According to r2SCAN+rVV10, the reaction C=C + H2O → C(OH)-CH of one molecule with one C=C bond in a-C:H with 36 at.% H (modeled as C96H54) (at one 1.35 Å bond picked for a low transition state, with the attacked C bonded to 3 C, and the double bond's other C to 3 C at angles of 109° and 115° to the bond, with the molecule beside it, before it reacts) (remark: the glass is a bond-switching model) has a distance from the attacked C to the double bond's other C of 1.36 Å, a distance between the attacked C and the O of the molecule of 2.97 angstrom, a distance d(O–H) between the molecule's O and the H being transferred of 0.98 angstrom and a distance from the double bond's other C to the transferred H of 2.09 Å.